When a Rh_{Ti} center in tetragonal strontium titanium trioxide (space group I4/mcm) (charge +1, spin 1, about C1 symmetry, nucleus: Ti with 6 O at 1.85 to 2.14 Å, 3.99 Å from the atom with the most spin, mean of 2 alike) is calculated with r²SCAN on HSE06 geometries (remark: hardly checked against measurements for such a metal; some of the distortion may be the host's own; in a test radical the isotropic part was over 25% off the all-electron value), the isotropic part of the ⁴⁷Ti hyperfine tensor is 0.83 MHz and the ⁴⁷Ti anisotropic hyperfine coupling b (A∥ = a + 2b) is -0.03 MHz. We ran HSE on an Ag_{Ti} center in rutile titanium(IV) oxide (charge -2, spin 1/2, about C2h symmetry, nucleus: Ti with 6 O at 1.81 to 2.03 Å, 2.95 Å from the atom with the most spin, mean of 2 alike) (remark: hardly checked against measurements for such a metal) and found that its isotropic part of the ⁴⁷Ti hyperfine tensor is 0.69 MHz and its ⁴⁷Ti anisotropic hyperfine coupling b (A∥ = a + 2b) is 0.06 MHz.